First-principles data

According to r2SCAN meta-GGA, MnPt12Ga3 (P4/mmm, no. 123) has a volume of 14.9 Å³ per atom.
At the r2SCAN meta-GGA level, ScRuRhAl (F-43m) shows a nearest neighbours (Ru–Al) of 2.68 Å, a nearest neighbours (Sc–Rh) of 2.68 Å and a nearest neighbours (Sc–Ru) of 2.68 Å.